Compound & Space group & Case & Theory & Remark & Result \\
\hline
alpha-Al₂O₃ & R3̄c & point defect Niᵢ, charge +2, spin 1, about S6 symmetry, nucleus: Ni with 6 O at 1.97 Å and 2 Al at 2.24 Å, part of the defect and with the most spin & DD-PBE0 on HSE06 geometries & transition-metal guests' couplings missed their lab check; the orbital term is left out, and may be large & ⁶¹Ni anisotropic hyperfine coupling (A∥ − A_iso)/2 5.41 MHz \\
cubic BAs & F$\bar{4}$3m & substitutional Cu impurity at the B site, M$_{tot}$ = 1 μ_B at q = -1, M$_{tot}$ = 0 μ_B at q = -2 & r²SCAN & such values missed their lab check & Franck–Condon relaxation energy in charge state -1 after a vertical transition from charge state -2 0.07 eV; Huang–Rhys factor S for relaxation in charge state -1 from the geometry of charge state -2 3.0; energy of the effective phonon mode at charge -1, 1D configuration coordinate for the -1/-2 transition 23 meV; Franck–Condon relaxation energy in charge state -2 after a vertical transition from charge state -1 0.08 eV; Huang–Rhys factor S for relaxation in charge state -2 from the geometry of charge state -1 3.3; energy of the effective phonon mode at charge -2, 1D configuration coordinate for the -1/-2 transition 24 meV \\
reaction Ir(MeCp)(cod)* → Ir(MeCp)* + cod* on Ir(211) precovered with 7.7 O per nm² & - & 1.82 nm² cell, cod: 1,5-cyclooctadiene & harmonic transition-state theory on r2SCAN+rVV10//rev-vdW-DF2 & the same calculation in rev-vdW-DF2 missed its lab check on clean surfaces' barriers; an adsorbed state may be short-lived; DFT didn't follow the whole path; may be too fast, as any rise to the separated fragments isn't counted & log₁₀ of the forward rate constant kf (s⁻¹) at 200 °C 1.0; log₁₀ of the forward rate constant kf (s⁻¹) at 300 °C 3.2; log₁₀ of the forward rate constant kf (s⁻¹) at 400 °C 4.7 \\
the reaction CH3NH2* → CH3* + NH2* on Mo/Si-terminated tetragonal MoSi2(110) & - & - & harmonic transition-state theory on rev-vdW-DF2 & this method missed its lab check on barriers & log₁₀ of the forward rate constant kf (s⁻¹) at 200 °C -9.9; log₁₀ of the forward rate constant kf (s⁻¹) at 300 °C -5.9; log₁₀ of the forward rate constant kf (s⁻¹) at 400 °C -3.0; log10(k_rev/s⁻¹) at 300 °C, per site at unit coverages -7.2; log10 of the fraction of gas-phase collisions with the surface that lead to reaction at 300 °C -11.2 \\
AlN & - & S_N-Si_Al associate, charge 0, atom: Al with 3 N at 1.85 to 1.86 Å and 1 S at 2.24 Å, 2.2 Å from the defect & PBEsol ΔSCF on r2SCAN geometries & such values missed their lab check, which had only other elements & Al 2p binding energy shift with respect to the pristine bulk 0.17 eV \\
RhSi & P2₁3 & B20 structure, uniaxial tension along [100] & RPBE & - & true tensile stress at 1% strain 1.78 GPa; true tensile stress at 2.5% strain 4.02 GPa; true tensile stress at 3.8% strain 5.22 GPa; true tensile stress at 4.4% strain 5.56 GPa; true tensile stress at 5% strain 5.61 GPa; true tensile stress at 5.6% strain 5.50 GPa \\
an adatom of Al on the S face on free-standing monolayer MoSSe (Janus 2H) & - & - & dielectric-dependent range-separated hybrid r2SCAN & depends on the cell's size; such values missed their lab check & E(+1/0) - E_VBM 1.87 eV; E_CBM - E(+1/0) 0.73 eV; absolute (+1/0) transition level (vacuum level = 0) -4.47 eV \\
first transition state in the aqueous cleavage of the Si-O bond of Si(CH3)2(OH)-OH (a cluster model of a low-k organosilicate) by water & - & 3 further explicit waters, in pure water, associative path; at this point: Si-O forms and 3 H transfers & ωB97M-V/SMD//B3LYP-D4 & - & WBI(Si–O_leaving) 0.62; net atomic charge of the silicon centre from intrinsic atomic orbitals 1.67 e; IAO partial charge of the leaving oxygen atom -0.84 e; Wiberg bond order of the Si–O bond being formed 0.48 \\
Si & Fd3̄m & Rh replacing Si at a full screw dislocation, Burgers vector 1/2⟨110⟩, line along ⟨110⟩, core structure: glide set, reconstructed with a double period, one defect per 15.4 Å of line & dielectric-dependent r2SCAN hybrid on r2SCAN geometries & the same calculation in r2SCAN missed its lab check & defect–dislocation binding energy at midgap EF, q = -1 at the core and q = +1 in the bulk, positive for attraction 1.13 eV \\
InGaZnO₄ in a low-density amorphous state at 5.24 g/cm³ & - & O atom (neighbours Ga at 1.88 Å (which has 4 O), Ga at 1.96 Å (3 O), Zn at 2.02 Å (4 O), Zn at 2.20 Å (4 O); 3.05 Å from the defect) at an O vacancy holding one H (charge 0; as H on metal; the missing O was bonded to 2 Ga and 1 Zn; nearest metals Zn at 1.6 Å, Ga at 1.9 Å, Ga at 2.7 Å, Zn at 2.8 Å and Zn at 3.6 Å) & HSE06 on r2SCAN geometries & a learned potential made the glass; this form is never the stable one in HSE06 & integrated s spin density within the atom's PAW sphere 0.008 electrons; p component of the local spin magnetization in the PAW sphere 0.049 electrons \\
reaction Ru(C6H6)(chd)* → Ru(chd)* + C6H6* on Ru(10-15) precovered with 11.8 H per nm² & - & 1.69 nm² cell, chd: 1,3-cyclohexadiene & optB88-vdW//rev-vdW-DF2 & the same calculation in rev-vdW-DF2 missed its lab check on clean surfaces' barriers & apparent activation barrier, referenced to the gas-phase reactant -2.05 eV \\
180° domain wall on (010) in polar orthorhombic (Pca21) HfO₂ & - & locally Pbca domain wall (inverted tetragonal pattern, polar layers not shifted), a and b strained by -1.5% and 0% & GGA-PBEsol & not checked against measurements & ΔP across the domain wall with O confined to its cation tetrahedron 113.1 μC/cm² \\